Simulation summary

* Mg<sub>3</sub>Cu<sub>4</sub>Ga<sub>4</sub> [#71]: r2SCAN meta-GGA DOS at the Fermi level 0.28 per eV per atom
* NiSi<sub>3</sub>P<sub>4</sub> [#121]: r2SCAN meta-GGA m<sub>h</sub>* (ab plane) 0.37 m₀, effective mass of holes in the c direction 0.34 m₀
* CoCrF<sub>5</sub> [#71]: r2SCAN+U shifted to the HSE06 gap direct optical absorption onset E<sub>onset</sub> at 1 μm⁻¹ 5.56 eV, calculated absorption edge offset above E<sub>g</sub> 0.64 eV, direct optical absorption onset E<sub>onset</sub> at 10 μm⁻¹ 6.40 eV, α<sub>direct</sub> at λ = 589 nm 0.00 per μm, theoretical maximum power conversion efficiency of a 0.5 μm thick solar cell from direct absorption 0.0 %
* SrAgAuZn<sub>2</sub> [#44]: r2SCAN meta-GGA interband contribution to ε<sub>2</sub> at 3 eV 4.1, interband contribution to ε<sub>2</sub> at 5 eV 4.3
* Zr<sub>4</sub>PN<sub>2</sub> [#63]: r2SCAN meta-GGA interstitial electron count per f.u. 0.06
* NiPtO<sub>2</sub> [#166]: r2SCAN+U DOS at E<sub>F</sub> with SOC 0.37 per eV per atom
* NaCoRuCl<sub>6</sub> [#5]: r2SCAN+U average Na Bader charge 0.90 e, average Co Bader charge 1.28 e, average Ru Bader charge 1.23 e, average Cl Bader charge -0.57 e
* LiLaO2 [P21/c]: r2SCAN meta-GGA elastic stiffness C11 195 GPa, elastic stiffness C12 88.3 GPa, elastic stiffness C13 45.4 GPa, elastic stiffness C22 234 GPa, elastic stiffness C23 81.8 GPa, elastic stiffness C33 148 GPa
* LaYPtAg [#216]: r2SCAN meta-GGA occupation n_5d per Pt atom 9.0, occupied Pt 5d band center relative to the Fermi level -3.32 eV, occupation n_4d per Ag atom 9.7, occupied Ag 4d band center relative to the Fermi level -5.44 eV
* K3PaV2S6 [C2/m]: r2SCAN meta-GGA energy above the convex hull 11 meV per atom, atomization energy per atom 4.60 eV atom⁻¹, calculated density 3.92 g/cm^3, formation enthalpy with spin-orbit coupling -1.606 eV atom⁻¹
* Mg<sub>4</sub>Ag<sub>5</sub>Al [#123]: r2SCAN meta-GGA DOS at the Fermi level 0.25 per eV per atom
* KMn<sub>5</sub>S<sub>8</sub> [#2]: r2SCAN shifted to the HSE06 gap calculated absorption edge offset above E<sub>g</sub> 0.19 eV, direct optical absorption onset E<sub>onset</sub> at 10 μm⁻¹ 1.37 eV, α<sub>direct</sub> at λ = 589 nm 33 per μm, theoretical maximum power conversion efficiency of a 0.5 μm thick solar cell from direct absorption 26.2 %
* NH<sub>4</sub>OCN [#129]: r2SCAN+rVV10 energy above the convex hull 50 meV per atom, atomization energy per atom 4.21 eV atom⁻¹, calculated density 1.45 g/cm^3; vs experiment: density 1.342 g/cm³ (293 K)
* Ca<sub>3</sub>Ni<sub>2</sub>Ge<sub>7</sub> [#65]: r2SCAN meta-GGA real relative permittivity (n² − k²) at 633 nm -6.1, imaginary part of the dielectric constant at a wavelength of 633 nm 16
* EuGaAl3 [I4mm]: r2SCAN meta-GGA L* (CIELAB colour) 80, CIELAB red-green coordinate a* -1, CIELAB yellow-blue coordinate b* -2, chroma (C*<sub>ab</sub>) 2
* BiCu<sub>2</sub>F<sub>8</sub> [#23]: r2SCAN+U magnitude of C<sub>Q</sub>(Cu) 103 MHz, frequency of the uppermost Cu NQR line 51.7 MHz